Simulation summary

[r2SCAN+rVV10] P63/m Nb3Te4(10-10) on Fm-3m Cu(110), fit 4: interfacial work of separation = 1.82 J/m², closest atomic contact across the interface = 2.49 Å, contact potential difference Φ(Nb3Te4) − Φ(Cu) = -0.773 eV
[r2SCAN+rVV10] P4/nmm LaCuOSe(101) on P63mc AlN(10-10): interfacial work of separation = 1.18 J/m², closest atomic contact across the interface = 1.75 Å, dipole-induced potential shift at the interface = -1.34 eV
[r2SCAN+rVV10 with HSE06 band edges] tetragonal Ba4Sb2O(101) covered by hexagonal AlN(11-20): band offset VBM(AlN) − VBM(Ba4Sb2O) = -2.61 eV, band offset CBM(AlN) − CBM(Ba4Sb2O) = 2.08 eV
[r2SCAN+rVV10 with HSE06 band edges] hcp Os(10-10) contact on tetragonal BaAl2Te4(100) (remark: this method failed a lab check: a barrier's change between two metals on one substrate): barrier height ΦBn = 0.813 eV, barrier height ΦBp = 1.20 eV
[r2SCAN+rVV10] cubic Cs2PbCl6(100) on top of kesterite Cu2ZnSnS4(001): interfacial work of separation = 0.602 J/m², closest atomic contact across the interface = 2.21 Å, dipole-induced potential shift at the interface = 0.315 eV
[r2SCAN+rVV10] cubic CdSe(110) on top of cubic ZnGa2O4(110): interfacial work of separation = 0.934 J/m², closest atomic contact across the interface = 2.29 Å, dipole-induced potential shift at the interface = -0.274 eV
[r2SCAN+rVV10] F-43m InP(110) on Pca21 HfO2(110): interfacial work of separation = 0.879 J/m², closest atomic contact across the interface = 2.19 Å, dipole-induced potential shift at the interface = 1.12 eV
[r2SCAN+rVV10] Bi2Se3/ZrNCl vdW heterojunction: areal binding energy = 12.2 meV/Å^2, interlayer spacing = 3.38 Å, interface dipole (ID) = 0.0582 eV
[r2SCAN+rVV10] tetragonal ZrO2(001) on top of tetragonal Rb2HgO2(001): interfacial work of separation = 0.211 J/m², closest atomic contact across the interface = 3.01 Å, dipole-induced potential shift at the interface = 0.642 eV
[r2SCAN+rVV10] tetragonal TiAl3(112) on top of TaN(10-11) [P-62m]: interfacial work of separation = 3.04 J/m², closest atomic contact across the interface = 1.86 Å, contact potential difference Φ(TiAl3) − Φ(TaN) = 0.0949 eV
[r2SCAN+rVV10] rhombohedral TiNb3O6(10-11) on top of cubic SiGe(110): interfacial work of separation = 1.67 J/m², closest atomic contact across the interface = 1.69 Å, dipole-induced potential shift at the interface = -1.15 eV
[r2SCAN meta-GGA] ordered Mn3Ge0.5Si0.5 [P4/mmm]: incompressibility = 139 GPa
[r2SCAN+rVV10 with HSE06 band edges] monolayer WSSe (S side down) on TiN(100) (remark: this method failed a lab check: a barrier's change between two contacts, against spectra): barrier height ΦBn = 0.133 eV, barrier height ΦBp = 1.80 eV
[r2SCAN+rVV10 with HSE06 band edges] hexagonal Ti(10-10) contact on monoclinic GdNbO4(010) (remark: this method failed a lab check: a barrier's change between two metals on one substrate; 4f levels left out): barrier height ΦBn = 0.897 eV, barrier height ΦBp = 4.29 eV
[r2SCAN+rVV10] hexagonal Tb(0001) on top of α-W(100), coincidence cell 3: interfacial work of separation = 3.88 J/m², closest atomic contact across the interface = 2.88 Å, contact potential difference Φ(Tb) − Φ(W) = -1.14 eV
[r2SCAN+rVV10] monoclinic ZnV2O6(201) on top of cubic HfO2(111): interfacial work of separation = 1.02 J/m², closest atomic contact across the interface = 1.92 Å, dipole-induced potential shift at the interface = 0.874 eV
[r2SCAN+rVV10] trigonal Sb2Te(0001) on top of trigonal Ge2Sb2Te5(0001) (remark: this method failed a lab check: work of separation): interfacial work of separation = 0.391 J/m²
[r2SCAN+rVV10] α-Al(111) on top of monoclinic Mg3P2O8(011): closest atomic contact across the interface = 1.87 Å, dipole-induced potential shift at the interface = 0.230 eV
[r2SCAN+rVV10] rhombohedral Ga2O3(0001) on top of orthorhombic LiB3O5(210): interfacial work of separation = 1.11 J/m², closest atomic contact across the interface = 1.51 Å, dipole-induced potential shift at the interface = -0.206 eV
[r2SCAN+rVV10] cubic ScAl3(100) on top of cubic AlAs(100), coincidence cell 2: closest atomic contact across the interface = 2.75 Å, dipole-induced potential shift at the interface = -1.18 eV
[r2SCAN+rVV10] hexagonal MnBi(10-10) on top of cubic TiN(100): interfacial work of separation = 0.721 J/m², closest atomic contact across the interface = 3.02 Å, contact potential difference Φ(MnBi) − Φ(TiN) = 1.60 eV
[r2SCAN+rVV10] tetragonal Ga2AsP(100) [zincblende (110)] on top of tetragonal AlGaAs2(100) [zincblende (110)]: interfacial work of separation = 2.03 J/m², closest atomic contact across the interface = 2.38 Å, dipole-induced potential shift at the interface = 0.108 eV
[r2SCAN+rVV10 with HSE06 band edges] β′-NbRu(101) contact on half-Heusler YNiSb(110), coincidence cell 2 (remark: this method failed a lab check: a barrier's change between two metals on one substrate): barrier height ΦBn = 0.0791 eV, barrier height ΦBp = 0.322 eV
[r2SCAN+rVV10] tetragonal HfSiS(001) on top of hexagonal Co(0001): interfacial work of separation = 1.75 J/m², closest atomic contact across the interface = 2.16 Å, contact potential difference Φ(HfSiS) − Φ(Co) = -0.296 eV